Calculated properties

We ran G0W0@ωB97X-D3(BJ)//ωB97X-D3(BJ) on gaseous LaCl2(OiPr) (name: dichloro(isopropoxo)lanthanum) (remark: not checked against measurements) and found that its binding energy of occupied level 7, counted from the highest, with levels of like energy grouped is 13.0 eV, its binding energy of occupied level 8, counted from the highest, with levels of like energy grouped is 13.4 eV, its binding energy of occupied level 9, counted from the highest, with levels of like energy grouped is 14.0 eV, its binding energy of occupied level 10, counted from the highest, with levels of like energy grouped is 14.9 eV, its binding energy of occupied level 11, counted from the highest, with levels of like energy grouped is 15.4 eV and its binding energy of occupied level 12, counted from the highest, with levels of like energy grouped is 16.2 eV.
We ran harmonic transition-state theory on rev-vdW-DF2 on the dissociation of Co(CH₂CHCH₂)(CO)₃* into Co(CH₂CHCH)(CO)₃* and H* on the Si-terminated CoSi₂(111) surface precovered with 16.1 Si atoms/nm² (surface cell area 1.49 nm²) (remark: this method missed its lab check on clean surfaces' barriers; the barrier may be too low, as DFT didn't follow the whole path; may be too fast, as any rise to the separated fragments isn't counted) and found that its base-10 logarithm of the forward reaction rate constant in s⁻¹ at 200 °C is 7.6, its base-10 logarithm of the forward reaction rate constant in s⁻¹ at 300 °C is 8.6, its base-10 logarithm of the forward reaction rate constant in s⁻¹ at 400 °C is 9.2 and its log₁₀ of the surface reaction probability per collision from the gas phase at 300 °C is -1.7.
We ran LAK on r²SCAN geometries on an O atom (bonded to 2 Ga and 1 Zn at 1.84 to 1.93 Å) in amorphous oxide with a metal composition of In:Ga:Zn = 2:1:3 (quenched, defect-free, sample ID 3) (remark: such values missed their lab check; a learned potential made the glass) and found that its oxygen-17 quadrupolar coupling C_Q is 5.41 MHz.
When O₃ coadsorbed with EtCp on Ir(111) (EtCp preadsorbed at 1.9 nm⁻²) (surface cell area 1.61 nm²) is calculated with r²SCAN+rVV10//rev-vdW-DF2 (remark: the same calculation in rev-vdW-DF2 missed its lab check on clean surfaces; includes a transfer of charge that depends on the cell, and is probably overstated; an adsorbed state may be short-lived; only a state on top of the layer, and a chemisorbed one may have been missed; it may split as it lands), the adsorption energy (negative values indicate binding) is -0.90 eV.
We ran RPBE//rev-vdW-DF2 on the elementary step SiH₃Cl(ads) → SiH₃(ads) + Cl(ads) on PF₃-precovered (2.9 nm⁻²) δ-Ni₂Si(100) with Ni termination, indexed in the b < a < c setting (surface cell area 1.05 nm²) (remark: the layer rearranges into a higher form than its reference, and a lower one may exist; the barrier may be too high, as the path starts above the reactants' lowest state) and found that its transition-state energy relative to the separately adsorbed products is 1.04 eV.
We ran PBEsol ΔSCF on r²SCAN geometries on a substitutional F impurity at the Te site in CdTe (cadmium(II) telluride) (charge -1, atom: Cd with 1 Cd at 2.78 Å, 3 Te at 2.98 to 3.19 Å and 1 F at 3.16 Å, 2.1 Å from the defect) (remark: such values missed their lab check, which had only other elements) and found that its Cd 3d XPS chemical shift relative to the defect-free host is -0.59 eV.
When the gas-phase dissociative electron attachment e⁻ + Ta(NEt)Cl3 → TaCl3⁻ + NEt is calculated with CCSD(T)//ωB97X-D3(BJ) (remark: not checked against measurements; a ground state's spin is unsure), the minimum energy thermochemically required for the reaction at 0 K is 5.00 eV.
When SiH3(NMe2) adsorbed on AlN(0001), with three F for every four top Al atoms (non-dissociative adsorption, θ = 1.00 nm⁻²) is calculated with r²SCAN+rVV10 (remark: the slab has an unscreened polarization field; a bond of the surface opens), the distortion energy of the surface on adsorption is 1.55 eV, the adsorbate contribution to the deformation energy is 0.63 eV, the adsorbate-surface interaction energy relative to the deformed fragments is -4.38 eV and the ΔE_c,nl on adsorption (nonlocal dispersion term) is -0.45 eV.
When the reaction O-GeMe3* + H → O-GeMe2* + CH4 (ligand's removal by a hydrogen atom; following O-H* + GeMe4 → O-GeMe3* + CH4; the grafted Ge is bonded to one O of the surface) on (101)-oriented alpha-cristobalite SiO₂ with a silanol number of 4.9 OH/nm2 (all single silanols) (1.63 nm² supercell) is calculated with r²SCAN+rVV10 (remark: not checked against measurements), the initial-state adsorption energy ΔE_ads (negative if energetically favourable) is -0.06 eV, the reaction energy from separated reactants to separated products is -1.16 eV, the ΔE_rxn from separated reactants to products still adsorbed on the surface is -1.34 eV and the desorption energy of the gas-phase product is 0.17 eV.
We ran r²SCAN+rVV10 on an isolated slab with 8 metal-atom layers built from bulk non-polar Pbcn Hf₀.₅Zr₀.₅O₂ in the (101) orientation (orientation given in the axes of a 4.9 × 5.7 × 5.2 Å cell, Hf planes alternating with Zr planes, 3 H₂O per surface, in-plane cell area 41 Å²) (remark: not checked against measurements; sensitive to the arrangement of H; the k-mesh can miss a band edge) and found that its E_vac − E_VBM averaged over both surfaces is 6.21 eV, its mean of the top- and bottom-surface EAs is 1.21 eV and its calculated E_g (counting any surface states) is 5.01 eV.
We ran DFT-HSE06 on the O-site F dopant in amorphous InGaZnO (In/Ga/Zn = 10/1/1) (O site originally coordinated by four In atoms at 2.09, 2.15, 2.26 and 2.42 Å) (remark: a learned potential made the glass; not checked against measurements; one site in one model; one of its charges may have a lower form; the ion has left its site, so it's more like an interstitial near a neutral vacancy) and found that its (+/−) charge transition level below the CBM is -0.98 eV.
We ran DFT-PBEsol on perovskite SrTiO3 with 6 Ca for Sr and 6 Hf for Ti in 8 formula units (one quasi-random cell, stress-free, space group P1, pseudocubic axes a ≤ b ≤ c) (remark: not checked against measurements) and found that its lattice parameter a is 3.950 angstrom, its lattice parameter b is 3.956 angstrom, its lattice parameter c is 3.983 angstrom and its cell volume divided by the number of formula units is 62.23 Å3.
When an Ar interstitial in rhombohedral antimony tritelluride (R3̄m, #166) is calculated with DD-RSH-CAM (remark: a lower state may be missing; this method missed its lab check), the only stable charge state is 0.00 e.
When 4H-SiC (P63mc) with Sb on 0.781% of the C sites (3.8×10²⁰ cm⁻³) (periodic array of neutral dopants, site beside 4 Si (hexagonal), at the undoped r2SCAN lattice, site symmetry 3m, no spin-orbit coupling) is calculated with TASK on r²SCAN geometries (remark: not checked against measurements; another form is close in energy, and other methods may prefer it), the shift with doping of the lowest-lying state of the split conduction band minimum (CBM) is -0.294 eV, the spectral weight of the lowest level formed by splitting of the conduction band edge E_c is 23 %, the shift of the second-lowest split CBM level upon doping is 0.001 eV and the Bloch spectral weight of the next-to-lowest level of the split CB edge is 72 %.
We ran rev-vdW-DF2 on the band of the Hf-O stretch of OH bonded to two Hf (mixed with the antisymmetric W-F stretch of F bonded to Hf and W; antisymmetric Hf-O stretch of O bonded to three Hf and W; the lower in wavenumber of 2 such; one mode per cell) at the reacting site after the step O-H* + WF6 → O-WF5* + HF on (1̄11) facet of monoclinic HfO₂ hydroxylated to 2.3 terminal and 2.3 bridging OH sites per nm² (cell area 1.3 nm²) (remark: not checked against measurements; other bonds also changed, which the equation doesn't show; the product may have lower forms; less sure, as it couples to atoms that were held) and found that its infrared band strength per cell for out-of-plane polarisation is 0.1 km/mol.
When BAs (F-43m) with Sn on 1.56% of the B sites (5.7×10²⁰ cm⁻³) (periodic array of neutral dopants, at the undoped r2SCAN lattice, no spin-orbit coupling) is calculated with DFT-r2SCAN (remark: not checked against measurements), the ε_F − ε_c is 0.172 eV.